Task: estimate the HISS result for interstitial C next to interstitial H in 4H-SiC (space group P63mc) (net spin 0 μB at charge +1 and 1 μB at charge 0).
Answer: total mass-weighted distortion ΔQ (+1/0) 0.71 amu^½ Å and maximum displacement of any atom between the q = +1 and q = 0 geometries 0.07 angstrom

Q: What does DD-r2SCAN give for the complex formed by a hydrogen interstitial and silicon replacing aluminum in α-aluminum oxide (total spin moment of 1 μB in the -1 charge state and 0 μB in the -2 charge state, with a metastable structure in the -1 charge state) (remark: it has rearranged away from the named sites)?
A: The total mass-weighted distortion ΔQ (-1/-2) is 2.19 amu^½ Å and the maximum displacement of any atom between the q = -1 and q = -2 geometries is 0.30 angstrom.

Q: What does hybrid DFT (HSE06) give for the complex formed by a fluorine interstitial and phosphorus replacing nitrogen in gallium nitride (total spin moment of 1 μB in the +2 charge state and 0 μB in the +1 charge state, with a metastable structure in the +1 charge state) (remark: it has rearranged away from the named sites; one charge is never the lowest (negative U))?
A: The total mass-weighted distortion ΔQ (+2/+1) is 2.97 amu^½ Å and the maximum displacement of any atom between the q = +2 and q = +1 geometries is 0.37 angstrom.

Q: What does DD-r2SCAN give for a vacancy of Hf next to a vacancy of O in monoclinic HfO2 (space group P21/c) (on the O site with 3 Hf neighbours at a mean 2.08 Å, net spin 0 μB at charge -2 and 1 μB at charge -3, in a metastable form at charge -3)?
A: The total mass-weighted distortion ΔQ (-2/-3) is 3.91 amu^½ Å and the maximum displacement of any atom between the q = -2 and q = -3 geometries is 0.36 angstrom.